crystal & case & method & remark & net Mo growth per cycle (200 °C) [atoms/nm²] \\
\hline
thermal atomic layer deposition of Mo on Mo(110) from MoF$_{6}$ and HCHO, with MoF$_{6}$ dosed first & doses: 10 Pa for 2 s then 100 Pa for 10 s, with 5 s purges & a mean-field microkinetic model on r2SCAN+rVV10//rev-vdW-DF2 (worse than guessing on published processes) & this model missed its lab check; saturation is unsure, as dense layers rebuild the surface; no growth of Mo, with solid C favoured; that may be false, as this functional puts deposition too far uphill; not yet steady & 0.00 \\